Computed values

ωB97M-V/SMD//B3LYP-D4 gives the first intermediate in the aqueous cleavage of the Si-N bond of Si(NHSiH3)2F-NHSiH3 (a cluster model of silicon nitride) by water (helped by H3PO4) (3 further explicit waters, etchant at 1 mol/L, associative path; at this point: adduct) a Si-N Wiberg bond order (bond to the leaving group) of 0.70, an intrinsic atomic orbital charge on the central Si of 1.76 e, an intrinsic atomic orbital charge on the leaving N of -1.16 e and a Si-O Wiberg bond order (new bond) of 0.40. ωB97M-V/SMD//B3LYP-D4 gives the third intermediate in the aqueous cleavage of the Si-N bond of Si(OH)2F-NHSiH3 (a cluster model of silicon nitride) by OH⁻ (3 further explicit waters, etchant at 1 mol/L, associative path; at this point: adduct) a Si-N Wiberg bond order (bond to the leaving group) of 0.33, an intrinsic atomic orbital charge on the central Si of 1.86 e and an intrinsic atomic orbital charge on the leaving N of -0.94 e. ωB97M-V/SMD//B3LYP-D4 gives the first intermediate in the aqueous cleavage of the Si-N bond of Si(NH2)2F-NHSiH3 (a cluster model of silicon nitride) by water (helped by H2PO4⁻) (3 further explicit waters, etchant at 1 mol/L, associative path; at this point: adduct) a Si-N Wiberg bond order (bond to the leaving group) of 0.77, an intrinsic atomic orbital charge on the central Si of 1.80 e, an intrinsic atomic orbital charge on the leaving N of -1.19 e and a Si-O Wiberg bond order (new bond) of 0.38. ωB97M-V/SMD//B3LYP-D4 gives the fourth transition state in the aqueous cleavage of the Si-N bond of Si(NH2)3-NHSiH3 (a cluster model of silicon nitride) by HF2⁻ (3 further explicit waters, etchant at 1 mol/L, associative path; at this point: Si-N breaks) a Si-N Wiberg bond order (bond to the leaving group) of 0.10, an intrinsic atomic orbital charge on the central Si of 1.84 e and an intrinsic atomic orbital charge on the leaving N of -1.02 e. ωB97M-V/SMD//B3LYP-D4 gives the first Si-N cleavage intermediate (silicon nitride cluster model Si(OH)3-N(SiH3)2, etching species HF2⁻, aqueous) (3 further explicit waters, etchant at 1 mol/L, associative path; at this point: adduct) a Si-N Wiberg bond order (bond to the leaving group) of 0.70, an intrinsic atomic orbital charge on the central Si of 1.86 e, an intrinsic atomic orbital charge on the leaving N of -1.33 e and a Si-F Wiberg bond order (new bond) of 0.45. ωB97M-V/SMD//B3LYP-D4 gives TS1 of aqueous Si-N scission by HF2⁻ (silicon nitride modeled as the cluster Si(NHSiH3)2(OH)-NHSiH3) (3 further explicit waters, etchant at 1 mol/L, associative path; at this point: Si-F forms) a Si-N Wiberg bond order (bond to the leaving group) of 0.76, an intrinsic atomic orbital charge on the central Si of 1.76 e, an intrinsic atomic orbital charge on the leaving N of -1.18 e and a Si-F Wiberg bond order (forming bond) of 0.22. ωB97M-V/SMD//B3LYP-D4 gives the fourth intermediate in the aqueous cleavage of the Si-N bond of SiH(NH2)2-NHSiH3 (a cluster model of hydrogen-rich nitride or polysilazane) by H3PO4 (3 further explicit waters, etchant at 1 mol/L, associative path; at this point: adduct) a Si-N Wiberg bond order (bond to the leaving group) of 0.44, an intrinsic atomic orbital charge on the central Si of 1.50 e and an intrinsic atomic orbital charge on the leaving N of -0.93 e. ωB97M-V/SMD//B3LYP-D4 predicts that the first transition state in the aqueous cleavage of the Si-N bond of Si(NH2)F2-NH2 (a cluster model of silicon nitride) by water (3 further explicit waters, in pure water, associative path; at this point: Si-O forms) has a Si-N Wiberg bond order (bond to the leaving group) of 0.82, an intrinsic atomic orbital charge on the central Si of 1.97 e, an intrinsic atomic orbital charge on the leaving N of -1.04 e and a Si-O Wiberg bond order (forming bond) of 0.04. ωB97M-V/SMD//B3LYP-D4 gives the first transition state in the aqueous cleavage of the Si-N bond of Si(NH2)3-NH2 (a cluster model of silicon nitride) by OH⁻ with N(CH3)4⁺ (3 further explicit waters, etchant at 1 mol/L, its parts already together, associative path; at this point: Si-O forms) a Si-N Wiberg bond order (bond to the leaving group) of 0.71, an intrinsic atomic orbital charge on the central Si of 1.70 e, an intrinsic atomic orbital charge on the leaving N of -0.99 e and a Si-O Wiberg bond order (forming bond) of 0.18. ωB97M-V/SMD//B3LYP-D4 gives the fifth intermediate in the aqueous cleavage of the Si-N bond of Si(NH2)2F-NHSiH3 (a cluster model of silicon nitride) by water (helped by HF) (3 further explicit waters, etchant at 1 mol/L, associative path; at this point: adduct) a Si-N Wiberg bond order (bond to the leaving group) of 0.65, an intrinsic atomic orbital charge on the central Si of 1.80 e and an intrinsic atomic orbital charge on the leaving N of -1.19 e. ωB97M-V/SMD//B3LYP-D4 gives the third transition state in the aqueous cleavage of the Si-N bond of Si(NH2)3-N(SiH3)2 (a cluster model of silicon nitride) by water (helped by HF) (3 further explicit waters, etchant at 1 mol/L, associative path; at this point: 2 H transfers) a Si-N Wiberg bond order (bond to the leaving group) of 0.69, an intrinsic atomic orbital charge on the central Si of 1.72 e and an intrinsic atomic orbital charge on the leaving N of -1.33 e. ωB97M-V/SMD//B3LYP-D4 gives the third transition state in the aqueous cleavage of the Si-N bond of Si(OSiH3)(NH2)2-NHSiH3 (a cluster model of silicon oxynitride) by HF with H3O⁺ (3 further explicit waters, etchant at 1 mol/L, its parts already together, associative path; at this point: Si-O forms) a Si-N Wiberg bond order (bond to the leaving group) of 0.76, an intrinsic atomic orbital charge on the central Si of 1.86 e, an intrinsic atomic orbital charge on the leaving N of -1.21 e and a Si-O Wiberg bond order (forming bond) of 0.04.